CdZnSb2 (space group P2_1/c), temperature: 300 by r2SCAN+rVV10 → κL,c(300 K) from DFT (r2SCAN) + phonon BTE 1.24 W m-1 K-1
Ge4TeO11 (space group P-1), temperature: 300 by Boltzmann equation in r2SCAN → directionally averaged lattice thermal conductivity κL at 300 K from the r2SCAN phonon BTE 12.75 W m-1 K-1, lattice thermal conductivity along the least conductive direction at 300 K (r2SCAN) 10.5 W m-1 K-1, max-to-min anisotropy ratio of the phonon thermal conductivity at 300 K from r²SCAN BTE calculations 1.44, average phonon linewidth-to-frequency ratio at 300 K from the Boltzmann transport equation with r2SCAN 1.08 %, wave-like tunneling fraction of the lattice thermal conductivity at 300 K from the Boltzmann transport equation with r2SCAN 4.87 %
Mg2CdAs2 (space group I4_1/acd) by HSE → computed bandgap 1.5 eV
AlBPN (space group R3m) by r2SCAN+rVV10 → shear modulus μ 128 GPa, Young's modulus (Y) 310 GPa
CuAl2Si2As5 (space group P1), temperature: 300 by Boltzmann equation in the hybrid HSE06 → κl,avg (HSE06, T = 300 K) 22.0 W m-1 K-1, lattice contribution to the thermal conductivity at 300 K, minimized over direction (Boltzmann equation, HSE06 hybrid functional) 21.32 W m-1 K-1, ratio of κL along the most conductive direction to that along the least conductive at 300 K (Boltzmann transport, HSE06) 1.06, mean relative phonon linewidth at 300 K (BTE, HSE06) 0.52 %, relative weight of the Wigner coherence term in κ_lat at 300 K (BTE with the HSE06 hybrid functional) 0.39 %
orthorhombic holmium orthochromite by PBEsol+U (remark: without LO-TO splitting) → highest phonon wavenumber at q = 0 (without LO–TO splitting) 695 cm⁻¹
CdIn (space group P4/nmm) by r2SCAN+rVV10 → ωp (E ∥ a) 9.57 eV, b-axis plasma frequency 9.57 eV, ωp,c 7.64 eV, largest plasma energy ħω_p along any direction 9.57 eV
ThNi2Sn2 (space group P4/nmm) by r2SCAN+rVV10 → density ρ 10.02 g/cm3, energy above the lowest-energy combination of other phases -20 meV per atom, E_coh per atom 5.18 eV atom⁻¹, total density of states (TDOS) at EF 0.43 per eV per atom